K₂Mg₂AsBi (space group No. 99), Mg-site Cu, 1 in 8 by LDA (remark: doubtful: it includes the strain energy of another functional's geometry) → substitution energy 1.74 eV
Sc₄FeTe (space group No. 15) by optB88-vdW (remark: doubtful: it includes the strain energy of another functional's geometry) → energy of formation -0.51 eV per atom
β-PdCu, Cu-site Si, 25% Si by vdW-DF3-opt1 → density of states within about 0.4 eV of the Fermi level 0.384 states/eV per atom
graphite (C) (space group No. 194), substitutional Co (site 1 of 2), 6.25% Co by AK13 → reflectance at 589 nm 16.44 %, refractive index at 589 nm 1.811, extinction coefficient at 589 nm 0.876, refractive index at 193 nm 0.667, extinction coefficient at 193 nm 0.804